Simulation summary

When ScPd<sub>2</sub>Ga<sub>2</sub> [No. 164] is calculated with SCAN+rVV10, the atomic volume is 17.2 Å³ per atom.
When stannite Cu2CdSnS4 [I-42m] is calculated with vdW-DF-cx, the atomic volume is 21.2 Å³ per atom.